At the rev-vdW-DF2 level, the band of the rock of SiH2 bonded to Ge and Si (mixed with the rock of SiH3 bonded to Si; one mode per cell) at the reacting site after the step Si2H6(g) → Si2H5* + H* (at two bonded surface atoms (bare Si and bare Ge)) on otherwise hydrogen-covered silicon (110) face (A_cell = 1.3 nm²) (remark: the product may have lower forms; less sure, as it couples to atoms that were held) shows a harmonic vibrational frequency of 313 cm⁻¹. According to r2SCAN, a complex of a Si-on-C antisite and a Si-on-C antisite (SiC–SiC) in 4H-SiC (4H polytype, charge +2, Cs symmetry, local vibrational mode: the highest of 3, in a phonon gap) (remark: its lab check passed, but had no case like this) has a harmonic frequency of 669 cm⁻¹ and an ω_harm (defect ²⁸Si → ³⁰Si) of 665 cm⁻¹. According to rev-vdW-DF2, the band of the bend of SiH bonded to Hf and two O (mixed with the antisymmetric Hf-O stretch of O bonded to three Hf and Si; wag of H bonded to Hf and Si; one mode per cell) at the reacting site after the step O-H* + SiH3(NSi2H6) → O-SiH3* + disilazane on hydroxylated monoclinic HfO2(-111), with 2.3 terminal OH and 2.3 bridging OH per nm² (1.3 nm² cell) (remark: such values missed their lab check in r2SCAN+rVV10; the product may have lower forms; less sure, as it couples to atoms that were held) has a harmonic vibrational frequency of 648 cm⁻¹. According to rev-vdW-DF2, the band of the Si-O stretch of OH bonded to Si (mixed with the motion of the slab's own bonds; bend of OH bonded to Si; the higher in wavenumber of 2 such; 6 modes per cell) at the reacting site after the step Hf-O-H* + HfCl4 → Hf-O-HfCl3* + HCl (earlier: HfCl4 binds at O-H and loses Cl as HCl, then H2O replaces the grafted group's Cl with OH, releasing HCl (three times)) on α-cristobalite SiO2(101) with a single-silanol density of 4.9 nm⁻² (A_cell = 1.6 nm²) (remark: such values missed their lab check in r2SCAN+rVV10; the product may have lower forms) has an intensity-weighted centroid of the harmonic frequencies of 949 cm⁻¹. According to rev-vdW-DF2, the band of the rock of NH2 bonded to Ga (mixed with the wag of NH2 bonded to Ga and Hf; twist of NH2 bonded to Ga and Hf; the higher in wavenumber of 2 such; one mode per cell) at the reacting site after the step N-H* + HfCl4 → N-HfCl3* + HCl on GaN(10-10), with one NH2 on each top Ga and one H on each top N (1.0 nm² cell) (remark: the product may have lower forms) has a harmonic vibrational frequency of 926 cm⁻¹. At the PBEsol level, the band of the rock of CH3 bonded to Al (mixed with the rock of CH3 bonded to Al and Ru; Al-C stretch of CH3 bonded to Al; the higher in wavenumber of 2 such; one mode per cell) at the reacting site after the step AlMe3 → AlMe2* + Me* on Ru(0001), with a quarter layer of O in hcp hollows (2×2) (A_cell = 1.0 nm²) (remark: such values missed their lab check in r2SCAN+rVV10; the product may have lower forms) shows a harmonic vibrational frequency of 672 cm⁻¹. According to PBEsol, the band of the rock of CH3 bonded to N (mixed with the antisymmetric N-C stretch of CH3 bonded to N; the 3rd highest in wavenumber of 3 such; 6 modes per cell) at the reacting site after the step O-H* + Hf(NMe2)4 → O-Hf(NMe2)3* + HNMe2 on AlN(10-10) surface with each top-layer Al capped by one OH and each top-layer N by one H (A_cell = 0.9 nm²) (remark: the product may have lower forms) has an intensity-weighted centroid of the harmonic frequencies of 1041 cm⁻¹. According to PBEsol at r2SCAN's lattice, a complex of an O vacancy and a B-for-Mg substitution (VO–BMg) in MgO (Fm-3m, cubic) (charge 0, Cs symmetry, local vibrational mode: the 2nd highest of 2, an asymmetric O-B-O stretch) (remark: its lab check passed, but had no case like this; may lie within the host's longitudinal optical band) has a harmonic frequency of 779 cm⁻¹. According to rev-vdW-DF2, the band of the symmetric Rh-C stretch of CH bonded to two C and Rh (mixed with the skeletal bend at CH bonded to two C and Rh; 2 modes per cell) at the reacting site after the step RuCp2 → Ru(C5H5)* + C5H5* on pristine Rh(111) slab (A_cell = 1.0 nm²) (remark: such values missed their lab check in r2SCAN+rVV10; the product may have lower forms) has an intensity-weighted centroid of the harmonic frequencies of 360 cm⁻¹. At the PBEsol level, the band of the Al-Cl stretch of Cl bonded to Al (one mode per cell) at the reacting site before the step MoCl4* → MoCl3* + Cl* (earlier: MoCl5 dissociates at its bond to Cl) on pristine Al(111) slab (A_cell = 1.1 nm²) (remark: such values missed their lab check in r2SCAN+rVV10) shows a harmonic vibrational frequency of 425 cm⁻¹. According to rev-vdW-DF2, the band of the rock of CH2 bonded to two C (mixed with the rock of CH3 bonded to C; the higher in wavenumber of 2 such; one mode per cell) at the reacting site after the step Ru(EtCp)2 → C14H17Ru* + H* (Ru(EtCp)2 dissociates at a C-H bond of an ethyl's CH3) on pristine Ir(111) slab (A_cell = 1.0 nm²) (remark: such values missed their lab check in r2SCAN+rVV10; the product may have lower forms) has a harmonic vibrational frequency of 769 cm⁻¹. According to PBEsol, the band of the Si-N stretch of NH2 bonded to Hf and Si (mixed with the motion of the slab's own bonds; 5 modes per cell) at the reacting site before the step N-HfCl3* + N2H4 → N-HfCl2(NHNH2)* + HCl (earlier: HfCl4 binds at N-H and loses Cl as HCl) on β-phase Si3N4 (0001) surface with areal densities of 6.0 NH2/nm² and 6.0 NH/nm² (A_cell = 1.5 nm²) (remark: such values missed their lab check in r2SCAN+rVV10) has an intensity-weighted centroid of the harmonic frequencies of 783 cm⁻¹. At the PBEsol level, the band of the Al-O stretch of OH bonded to Al (mixed with the bend of OH bonded to Al; the 2nd highest in wavenumber of 3 such; one mode per cell) on amorphous Al2O3 with a surface OH density of 7.2 nm⁻² (A_cell = 1.1 nm²) (remark: such values missed their lab check in r2SCAN+rVV10; one small patch, and a learned potential made the glass) shows a harmonic vibrational frequency of 771 cm⁻¹. At the r2SCAN level, Ge on Y's site next to Si on Y's site in cubic Y2O3 (Ia-3) (charge +2, C1 symmetry, further mode above the host's phonon bands: the highest of 3, largest on an O with 1 Ge, 2 Y and 3 O as neighbours) shows a harmonic frequency of 702 cm⁻¹. At the PBEsol at r2SCAN's lattice level, a complex of a Zr-for-La substitution and a Si-for-La substitution (ZrLa–SiLa) in hexagonal La2O3 (P-3m1, trigonal) (charge +2, C1 but nearly Cs symmetry, local vibrational mode: the 2nd highest of 4 found about its light atoms) (remark: its lab check passed, but had no case like this) shows a harmonic frequency of 804 cm⁻¹. According to rev-vdW-DF2, the band of the symmetric C-H stretch of CH3 bonded to In (one mode per cell) at the reacting site after the step InMe3 → InMe2* + Me* on bare Mo(110) (1.1 nm² cell) (remark: such values missed their lab check in r2SCAN+rVV10; the product may have lower forms) has a harmonic vibrational frequency of 2951 cm⁻¹. At the RPBE level, F on S's site next to N on S's site in 2H-MoS2 (P63/mmc) (2H polytype, at the measured lattice, charge -1, Cs symmetry, local vibrational mode: the 3rd highest of 5) shows a harmonic frequency of 543 cm⁻¹. According to r2SCAN, a Si-for-In substitution (SiIn) in CuAu-type In0.5Ga0.5As (In and Ga in alternate (001) planes (the real alloy is mostly random), charge +1, D2d symmetry, local vibrational mode: the 2nd highest of 2, 2-fold degenerate) has a harmonic frequency of 352 cm⁻¹, a harmonic wavenumber for a supercell of 64 lattice sites with single-k-point sampling of 352 cm⁻¹ and an ω_harm (defect ²⁸Si → ³⁰Si) of 342 cm⁻¹. At the PBEsol level, the band of the antisymmetric Si-C stretch of CH3 bonded to Si (mixed with the rock of CH3 bonded to Si; skeletal bend at Si bonded to two C, N and O; one mode per cell) at the reacting site before the step O-H* + O-SiMe2(NMe2)* → (O)2SiMe2* + HNMe2 (earlier: SiMe2(NMe2)2 binds at O-H and loses NMe2 as HNMe2) on amorphous InGaZnO4 with 6.9 OH per nm² (1.2 nm² cell) (remark: such values missed their lab check in r2SCAN+rVV10; one small patch, and a learned potential made the glass) shows a harmonic vibrational frequency of 780 cm⁻¹. According to PBEsol, the band of the bend of OH bonded to Hf and two Zr (the lower in wavenumber of 2 such; one mode per cell) at the reacting site before the step O-H* + O-HfCl3* → (O)2HfCl2* + HCl (earlier: HfCl4 binds at O-H and loses Cl as HCl) on hydroxylated monoclinic ZrO2(-111), with 4.5 bridging OH per nm² (1.3 nm² cell) (remark: such values missed their lab check in r2SCAN+rVV10) has a harmonic vibrational frequency of 619 cm⁻¹. According to PBEsol at r2SCAN's lattice, N on O's site next to a vacancy of O in Cu2O (Pn-3m) (charge 0, Cs but nearly C2v symmetry, local vibrational mode: the 2nd highest of 3) (remark: its lab check passed, but had no case like this) has a harmonic frequency of 689 cm⁻¹.